Computed values

r2SCAN+rVV10 run on Ca and V co-doped wurtzite AlN (33.3% and 16.7% of cation sites, respectively), stress-free, one quasi-random Al24Ca16V8N48 cell finished: Bader charge of Al (average) = 2.47 e, Bader charge of V (average) = 1.94 e, Bader charge of Ca (average) = 1.44 e, Bader charge of N (average) = -2.04 e